DFT results

Crystal & Symmetry & Case & Theory & Remark & Result \\
\hline
interstitial H at the coincidence interface of Si-terminated NiSi2(111) with Ti-terminated TiN(111) & - & Γ = 1/0.88 atoms/nm², 7:12 interface supercell, twisted by 10.9°, TiN lattice strained -2.8% and -2.8% & RPBE & the same calculation in r2SCAN missed its lab check; an idealized interface, with no sites tried inside the TiN; the conductor would break within itself first & Rice-Wang change in the work of separation per solute atom (negative if embrittling) (solute on the TiN fracture surface) -0.96 eV \\
one hydrogen atom introduced into the amorphous WN structure & - & in one cell, at the highest saddle of the easiest endless path, with nearby atoms N 1.27, N 1.33, W 2.01, W 2.25, W 2.52 Å away & r²SCAN & a learned potential made the glass & imaginary vibrational frequency of H in the fixed host (lowest of three modes) 1208 cm⁻¹; vibrational frequency of H in the fixed host (middle of three modes) 1000 cm⁻¹; vibrational frequency of H in the fixed host (highest of three modes) 1388 cm⁻¹ \\
Mo substituted at the Ta position in non-crystalline TaN & - & avg. over sites & r²SCAN & not checked against measurements; a learned potential made the glass & substitution energy (against bulk Mo and bulk Ta) 1.23 eV \\
α-MoSi$_{2}$ & - & vanadium substitutional on molybdenum & r²SCAN & not checked against measurements & lowest principal value of the elastic dipole (positive if it expands the crystal) -4.8 eV; middle principal value of the elastic dipole (positive if it expands the crystal) -4.8 eV; highest principal value of the elastic dipole (positive if it expands the crystal) -0.8 eV \\
HfSiO$_{4}$-covered Si(001) & - & O atom (bonded to 2 Si at 1.64 Å with an angle of 142°; 4.1 Å from the defect's centre; 0.1 Å into the Si from the interface) at a Si dangling bond (backed by three Si) (charge +1; 1.0 Å into the Si from the interface) in a stack & HSE06 ΔSCF & atoms' shifts narrowly missed their lab check; one small model of the interface; includes this model's interface dipole & core-level O 1s binding-energy shift (relative to the mean line inside the amorphous HfSiO4 without the defect) -0.10 eV \\
wurtzite Al0.67Sc0.33N with P on 2.08% of the anion sites & - & stress-free, one quasi-random Al32Sc16PN47 cell, single domain & LDA & the same calculation in r2SCAN+rVV10 missed its lab check & piezoelectric constant d33 27.6 pm/V; piezoelectric constant d31 -9.7 pm/V; piezoelectric constant d15 -2.6 pm/V; piezoelectric constant d33,f of a clamped film (along c) 14.10 pm/V \\
amorphous In-Ga-Zn oxide (In:Ga:Zn = 1:3:2) & - & O atom (bonded to 1 Ga and 3 Zn; 3.93 Å from the defect) at interstitial H (charge -1; as H on metal; nearest metals Ga at 1.5 Å, Zn at 2.6 Å, Ga at 3.0 Å, Ga at 3.0 Å and Ga at 3.1 Å) & HSE06 on r2SCAN geometries & such values missed their lab check; a learned potential made the glass; usually not the lowest form at this charge & quadrupole coupling C_Q of ¹⁷O 2.68 MHz \\
3C-SiC & F-43m & Pd on C's site, charge +2, no free-carrier scattering & PBEsol (partly with r2SCAN force constants) + T-matrix and Boltzmann transport & the same calculation in r2SCAN missed its lab check on dopants that give free carriers; the defect's scattering is probably a little low; may not be converged in the phonon mesh; from a small supercell, whose images affect the defect strongly & lattice thermal conductivity at 300 K (1e17 defects/cm³) 482 W/(m K); lattice thermal conductivity at 300 K (1e18 defects/cm³) 470 W/(m K); lattice thermal conductivity at 300 K (1e19 defects/cm³) 397 W/(m K); lattice thermal conductivity at 300 K (1e20 defects/cm³) 187 W/(m K) \\
the reaction CH3CH2CH2* → CH3CHCH2* + H* on Si-terminated TaSi2(10-12) & - & - & rev-vdW-DF2 & this method missed its lab check & activation barrier from the adsorbed reactant 1.08 eV \\
aqueous cleavage of the B-O bond of [B(OH)F2-OSiH3]⁻ (a cluster model of borosilicate glass) by F⁻ & - & 3 extra explicit H2O, [etchant] = 1 M, dissociative mechanism & DLPNO-CCSD(T)/CBS//B3LYP-D4 plus ωB97M-V/SMD solvation & this method missed its lab check; the change with temperature is unreliable; continuum solvation is poor at so high a charge & log10 of the Eyring rate per bond in s⁻¹ (80 °C, 1 mol/L of etchant) -8.5 \\
amorphous SiO$_{2}$ with 4.1 OH/nm² & - & reaction O-H* + O-AlMeCl* → (O)2AlCl* + CH4 (later ligand exchange; following O-H* + AlMe2Cl → O-AlMeCl* + CH4; the grafted Al is bonded to one O and one OH of the surface), periodic surface cell, 1.45 nm² & r2SCAN+rVV10 & one patch of a glass that a learned potential made & Bader charge of the reacting O atom at the transition state -1.55 e; Bader charge of the reacting H atom at the transition state 0.49 e; Bader charge of the reacting Al atom at the transition state 2.52 e; Bader charge of the reacting C atom at the transition state -0.73 e \\
underdense amorphous InGaZnO$_{4}$ of density 5.53 g/cm³ & - & O atom (neighbours Ga at 1.85 Å (which has 4 O), Ga at 1.89 Å (4 O), Zn at 2.03 Å (4 O); 2.53 Å from the defect) at an O vacancy (charge +2; the missing O was bonded to 1 In, 1 Ga and 1 Zn; nearest metals Zn at 2.4 Å, In at 2.5 Å, Ga at 2.7 Å, Zn at 3.0 Å and In at 3.2 Å) & HSE06 ΔSCF on r2SCAN geometries & not checked against measurements; a learned potential made the glass; without the cell's charged background, about 0.2 eV higher per unit of positive charge & core-level O 1s binding-energy shift (relative to its element's mean in the defect-free film) 1.38 eV \\
alpha-Al$_{2}$O$_{3}$ & R$\bar{3}$c & Fe$_{Al}$ center, total magnetic moment 3 μB for q = +2 and 2 μB for q = +1 & HISS & such values missed their lab check & emission width at 0 K (electron capture at charge +2) 0.69 eV \\
gaseous ZrCpMe2 & - & name: (cyclopentadienyl)dimethylzirconium & ωB97M-V//ωB97X-D3(BJ) & - & Zr 4d share of the orbital emptied by vertical ionization 73 %; Zr 5s share of the orbital emptied by vertical ionization 16 %; C 2p share of the orbital emptied by vertical ionization 6 %; root-mean-square radius of the orbital emptied by vertical ionization 1.6 Å \\
gas-phase protolysis Rh(acac)(cod) + N2H4 → Rh(NH2NH)(cod) + Hacac & - & Hacac: acetylacetone (enol), acac: acetylacetonate, cod: 1,5-cyclooctadiene & ωB97M-V//ωB97X-D3(BJ) & - & Eckart tunneling factor at the highest transition state (100 °C) 1; Eckart tunneling factor at the highest transition state (200 °C) 1; Eckart tunneling factor at the highest transition state (300 °C) 1; Eckart tunneling factor at the highest transition state (400 °C) 1 \\
hydroxylated anatase TiO$_{2}$(001) with 4.7 terminal OH/nm² & - & reaction O-H* + Ti(OiPr)4 → O-Ti(OiPr)3* + iPrOH (first ligand exchange), periodic surface cell, 1.28 nm² & transition-state theory on r2SCAN+rVV10 & this method missed its lab check on barriers; a barrierless path may exist; a lower path may exist; the products lie above the transition state & log10 of the rate constant of crossing the barrier in s⁻¹ (from the adsorbed state, 100 °C) 11.2; log10 of the rate constant of crossing the barrier in s⁻¹ (from the adsorbed state, 200 °C) 11.5; log10 of the rate constant of crossing the barrier in s⁻¹ (from the adsorbed state, 300 °C) 11.7; log10 of the rate constant of crossing the barrier in s⁻¹ (from the adsorbed state, 400 °C) 11.8 \\
gaseous TaCl4(dmp) & - & name: tetrachloro(3-dimethylaminopropyl)tantalum & ωB97M-V//ωB97X-D3(BJ) & not checked against measurements & vertical ionization energy 9.45 eV; vertical electron affinity 1.76 eV; adiabatic electron affinity 2.08 eV; anion vertical detachment energy 2.33 eV \\
B-doped wurtzite GaN with B on 2.08% of cation sites & - & zero stress, one Ga$_{47}$BN$_{48}$ special quasirandom structure (SQS), single-domain & LDA & the same calculation in r2SCAN+rVV10 missed its lab check & piezoelectric constant d33 2.6 pm/V; piezoelectric constant d31 -1.4 pm/V; piezoelectric constant d15 -3.2 pm/V; piezoelectric constant d33,f of a clamped film (along c) 1.92 pm/V \\
amorphous Ta$_{2}$O$_{5}$ with 4.7 OH/nm² & - & reaction [C2H5O]* + MoCl5 → Cl* + [C2H5O]MoCl4 at a full inhibitor layer of ethanol (bound by EtOH + OH* → C2H5O* + H2O; 4.7 per nm²), less one molecule per cell,, simulation cell cross-section 1.27 nm² & rev-vdW-DF2//r2SCAN+rVV10 & not checked against measurements; from a constrained structure, not a true saddle; one patch of a glass that a learned potential made; the slab has a lower form; the top may be a constrained point on the way into the layer & transition-state energy (relative to the separated reactants) -0.30 eV \\
N$_{2}$(a) → 2 N(a), NiAl(110), Al/Ni termination & - & - & optB88-vdW//rev-vdW-DF2 & the same calculation in rev-vdW-DF2 missed its lab check & activation barrier from the adsorbed reactant 1.87 eV; energy of the transition state relative to the gas-phase reactant 1.72 eV \\
cation-codoped polar orthorhombic HfO$_{2}$ containing In (12.5% of cation sites) and Nb (12.5% of cation sites) & - & zero external stress, single Hf$_{24}$In$_{4}$Nb$_{4}$O$_{64}$ SQS cell, concerted ferroelectric switching by O migration across the cation layers via Pbcm & LDA & not checked against measurements & switching barrier 145.2 meV per formula unit; energy of the reversed state relative to the start, with the dopants left in place 2.5 meV per formula unit; spontaneous polarization (half the charge switched along c) 67.5 μC/cm² \\
amorphous In-Ga-Zn-O (In:Ga:Zn = 3:1:2) & - & In atom (bonded to 5 O; 2.85 Å from the defect) at interstitial H (charge +1; as a hydroxyl; nearest metals Zn at 2.3 Å, Zn at 2.3 Å, Zn at 2.5 Å, In at 2.6 Å and In at 2.7 Å) & LAK on r2SCAN geometries & such values missed their lab check, which had only other elements; a learned potential made the glass & quadrupole coupling C_Q of ¹¹⁵In -150 MHz \\
AlN (aluminum nitride) & - & Ge$_{N}$ center, total magnetic moment 1 μB for q = +4 and 2 μB for q = +3 & HSE06 & one charge is never the lowest (negative U); an unsure charge correction; such barriers missed their lab check, and real ones can be far lower & Marcus capture barrier (electron capture at charge +4) 2.15 eV; classical capture barrier from the configuration-coordinate curves (hole capture at charge +3) 0.02 eV; Marcus capture barrier (hole capture at charge +3) 0.08 eV \\
native oxide of molybdenum, modeled as amorphous MoO$_{3}$ with 4.1 OH per nm² & - & HfCl4 adsorbed on a full inhibitor layer of butylphosphonic acid (bound by BuPO3H2 + OH* → PC4H10O3* + H2O; 3.4 per nm²), simulation cell cross-section 1.46 nm² & r2SCAN+rVV10 & not checked against measurements; a structure isn't fully relaxed; includes a rearrangement of the surface; one patch of a glass that a learned potential made & molecular adsorption energy (negative if bound) -1.37 eV \\